Computed values

Formula; Space group; Theory; Calculated bandgap energy [eV]
orthorhombic Mg2Cd3S4Se; Imm2; DFT-HSE06; 2.65
monoclinic Zr2As2O; C2/m; HISS; 0.00